LDA on r2SCAN+rVV10 geometries gives a freestanding (111)-oriented HfO2 thin film 2 cation layers thick, cut from the ferroelectric orthorhombic Pca2_1 phase (polar c axis, 4 O replaced with F (2 F per O) on each face of a 45 Å² surface cell) (remark: not checked against measurements) an energy of the crystal that it was cut from relative to the bulk monoclinic (P21/c) phase of 48.6 meV per cation.

r2SCAN on r2SCAN+rVV10 geometries predicts that a freestanding (101)-oriented Hf0.5Zr0.5O2 thin film 8 cation layers thick, cut from the ferroelectric orthorhombic Pca2_1 phase (polar axis along c, alternating Hf and Zr planes, 3 NH3 adsorbed per 37 Å² surface cell on each side) (remark: not checked against measurements) has an energy of the crystal that it was cut from relative to the bulk monoclinic (P21/c) phase of 54.6 meV per cation.